Nb4N in Pm-3m by AM05 => mean density of states in a window of roughly ±0.2 eV centred on E_F 0.944 states/eV per atom
hafnium(IV) telluride (HfTe2) in P-3m1 by vdW-DF-cx => mean density of states in a window of roughly ±0.2 eV centred on E_F 0.263 states/eV per atom, mean Fermi velocity ⟨v_F⟩ 4.516 10⁵ m/s, polycrystalline shear modulus in the Voigt-Reuss-Hill approximation 25.09 GPa, modulus of elasticity (Hill average) 61.24 GPa, elastic modulus C11 89.41 GPa, elastic modulus C12 21.27 GPa